DFT results

formula	symmetry	case	theory	remark	atomic spin population (Voronoi partitioning) [electrons]
4H-carborundum	P6_3mc, No. 186	Si-site Re (Re_Si), 4H polytype, charge +2, spin 1/2, on the quasi-cubic site of Si, about C1 symmetry, nucleus: Si with 4 C at 1.87 to 1.92 Å, 3.17 Å from the atom with the most spin	r2SCAN on HSE06 geometries	-	0.027
monoclinic HfO2	P21/c	Ca on Hf's site next to W on Hf's site, charge +1, spin 1/2, about C1 symmetry, nucleus: Hf with 7 O at 2.05 to 2.26 Å, 3.78 Å from the atom with the most spin	PBEsol on HSE06 geometries	this charge is never the stable one	-0.002